{"compound": "Chevrel-phase Mo₆TlS₈", "system": "Se substituting for S (3-fold site), on 1 of 16 sublattice sites", "method": "PET-OMAD-S (machine-learned potential)", "ΔE_sub [eV]": 0.6}